{"compound": "single interstitial Pb atom in a-Si3N4", "system": "charge 0, mean over cells", "method": "r2SCAN meta-GGA", "remark": "a learned potential made the glass", "Bader charge on the lead (Pb) atom at the migration transition state [e]": 0.94, "total magnetization at the diffusion saddle point [μ_B]": 0, "first-neighbor distance of Pb at the saddle point for migration [Å]": 2.28, "deformation energy of the glass at the diffusion transition state [eV]": 7.19}
{"compound": "melt-quenched amorphous InGaZnO4 (quench rate 3 K/ps)", "system": "Ga atom (bonded to 4 O at 1.84 to 1.87 Å), defect-free, quenched sample 1", "method": "r2SCAN with semicore states", "remark": "such values missed their lab check; a learned potential made the glass", "⁷¹Ga quadrupole coupling C_Q (eQV_zz/h) [MHz]": 27.4}
{"compound": "amorphous oxide with a metal composition of In:Ga:Zn = 3:1:2", "system": "O atom (bonded to 2 In and 1 Zn; 3.11 Å from the defect) at interstitial H (charge +1; as a hydroxyl; nearest metals Zn at 2.4 Å, In at 2.5 Å, In at 2.7 Å, Ga at 3.0 Å and In at 3.0 Å)", "method": "r2SCAN meta-GGA", "remark": "not checked against measurements; a learned potential made the glass; without the cell's charged background, about 0.2 eV higher per unit of positive charge; with the core hole its sign may differ", "initial-state O 1s core-level shift (CLS) from the mean O binding energy in the defect-free film [eV]": -0.58, "ΔEB(O 1s, initial state) with respect to the same site in the defect-free cell [eV]": 0.14}
{"compound": "NEt3 adsorbed on bare Mo(110)", "system": "coverage 0.89 per nm², intact", "method": "r2SCAN+rVV10", "surface preparation energy (distortion to the adsorption geometry) [eV]": 0.10, "adsorbate distortion energy [eV]": 0.26, "ΔE_int of the deformed adsorbate and slab [eV]": -1.72, "ΔEc,nl on adsorption (nonlocal dispersion term) [eV]": -0.70}
{"compound": "elementary step CoH(PF2)* → Co(PF2)* + H* at the Al/Co-terminated (110) surface of CoAl", "method": "rev-vdW-DF2", "remark": "this method missed its lab check", "forward barrier Ea,fwd, referenced to the adsorbed reactant [eV]": 0.15}
{"compound": "H2O on H-terminated 4H-SiC(0001), all top-layer Si dangling bonds capped by H", "system": "coverage 1.02 per nm², intact", "method": "RPBE-D3//r2SCAN+rVV10", "remark": "not checked against measurements", "binding energy to the surface (negative if bound) [eV]": -0.11}
{"compound": "anatase-based superlattice with TiO2 and HfO2 layers parallel to the (001) plane", "system": "3 and 1 cation planes in turn, stress-free, space group C2, the ideal anatase cell's axes a ≤ b", "method": "GGA-PBEsol", "remark": "the same calculation in r2SCAN+rVV10 missed its lab check; functionals disagree on whether it's polar; the cell is polar, so this may be a frozen ferroelectric's response", "soft-mode frequency ωs in the a direction [cm-1]": 221, "soft-mode frequency along the b axis [cm-1]": 221, "soft-mode frequency along the c axis [cm-1]": 106, "fraction of the a-axis ionic permittivity due to the soft mode": 0.25, "soft-mode share of the b-axis lattice permittivity": 0.25, "soft-mode share of the c-axis lattice permittivity": 0.10}
{"compound": "the reaction Al(CH3)3I* → Al(CH3)3* + I* on Cu(111)", "method": "harmonic transition-state theory on r2SCAN+rVV10//rev-vdW-DF2", "remark": "the same calculation in rev-vdW-DF2 missed its lab check on barriers; only an estimate, as no saddle converged", "log10(k_rev/s⁻¹) at 300 °C, per site at unit coverages": 8.0}
{"compound": "water-solvated [Zn(CH2N5)2(H2O)4] complex", "system": "octahedral, singlet, ligand bound by 2 ring N; ligand, in any protonation state: 5-aminotetrazolate", "method": "B3LYP-D4/C-PCM with 12 explicit outer waters", "average Zn–N(ring) bond length [Å]": 2.103, "mean Zn–O(water) bond distance [Å]": 2.201, "number of hydrogen bonds donated to outer-sphere water molecules": 6, "number of solute–outer water hydrogen bonds with the solute as acceptor": 7}
{"compound": "SiH2Cl2 adsorbed on AlN(0001), with NH2 on three in four of the top Al atoms and NH3 on the rest", "system": "coverage 1.00 per nm², intact", "method": "r2SCAN+rVV10", "remark": "not checked against measurements; the slab has an unscreened polarization field", "binding energy to the surface (negative if bound) [eV]": -0.36}
{"compound": "In–As oxidation by H2O2(aq) in InAs modeled as the In(OH)2(H2O)-AsH2 cluster", "system": "3 further explicit waters, etchant at 1 mol/L, an alternative to the lowest path found, multistep oxidation", "method": "ωB97M-V/C-PCM//B3LYP-D4", "remark": "this method missed its lab check; probably too high, as this functional overestimates saddles with a long O-O bond; the metal has fewer neighbors than in many solids, so may react far more easily than its film; the metal may hold too few waters; ωB97M-V's barriers on metals are below measured ones", "overall free-energy barrier ΔG‡ (25 °C, largest climb from the reactants or any earlier minimum) [kJ mol⁻¹]": 139.7}
{"compound": "reaction Ru(Cp)* → Ru(cyclo[CCHCHCHCH])* + H* on Ru(0001)", "method": "harmonic transition-state theory on optB88-vdW//rev-vdW-DF2", "remark": "the same calculation in rev-vdW-DF2 missed its lab check on barriers", "log10(kf/s⁻¹) at 200 °C": 1.9, "log10(kf/s⁻¹) at 300 °C": 3.7, "log10(kf/s⁻¹) at 400 °C": 4.9, "log10(k_rev/s⁻¹) at 300 °C, per site at unit coverages": 3.8}
{"compound": "PtSi(011) surface step from Si2H6* + F* to SiH3SiH2* + HF* (terminating layer Si, crystal axes b < a < c)", "method": "harmonic transition-state theory on r2SCAN+rVV10//rev-vdW-DF2", "remark": "the same calculation in rev-vdW-DF2 missed its lab check on barriers; only an estimate, as no saddle converged", "log10 of the site-normalized forward rate constant in s⁻¹ at unit coverages, 200 °C": 1.4, "log10 of the site-normalized forward rate constant in s⁻¹ at unit coverages, 300 °C": 3.2, "log10 of the site-normalized forward rate constant in s⁻¹ at unit coverages, 400 °C": 4.5, "log10(k_rev/s⁻¹) at 300 °C, per site at unit coverages": 10.9}
{"compound": "α-cristobalite SiO2(101) with 4.9 single silanols per nm²", "system": "reaction O-SiH3* + H → O-SiH2* + H2 (hydrogen abstraction by a radical; following O-H* + SiH3(NiPr2) → O-SiH3* + HNiPr2; the grafted Si is bonded to one O of the surface), 1.63 nm² cell", "method": "transition-state theory on HSE06-D3(BJ)//r2SCAN+rVV10", "remark": "not checked against measurements", "log10 reaction rate (s⁻¹ per free site, from the gas, 1 Torr, 100 °C)": 5.4, "log10 reaction rate (s⁻¹ per free site, from the gas, 1 Torr, 200 °C)": 5.5, "log10 reaction rate (s⁻¹ per free site, from the gas, 1 Torr, 300 °C)": 5.5, "log10 reaction rate (s⁻¹ per free site, from the gas, 1 Torr, 400 °C)": 5.5}
{"compound": "isolated carbon adatom on an unsupported 2H-MoS2 monolayer", "method": "dielectric-dependent range-separated hybrid r2SCAN", "remark": "the same atoms are lower as another defect; such values missed their lab check", "(0/−) defect level above the top of the valence band [eV]": 2.57, "(0/−) defect level below the bottom of the conduction band [eV]": 0.18, "CTL (0/-1) w.r.t. vacuum [eV]": -4.09}
{"compound": "zirconium monobromide (ZrBr)", "space_group": "No. 166", "system": "r2SCAN structure", "method": "LAK + Boltzmann transport with a constant mean free path", "remark": "not checked against measurements; without dispersion, so weakly bound layers or chains may lie too far apart; its Fermi surface is small, so slight doping could change this greatly; it has a gap, or nearly one, in some functional, so may be no metal", "transverse ordinary magnetoresistance Δρ/ρ0 (three-axis mean, B × mean free path = 100 T·nm) [%]": 1.3, "transverse ordinary magnetoresistance Δρ/ρ0 (three-axis mean, B × mean free path = 1000 T·nm) [%]": 80, "orbital LMR at B × MFP = 100 T nm (mean of three axes) [%]": 0.45, "orbital LMR at B × MFP = 1000 T nm (mean of three axes) [%]": 3.8}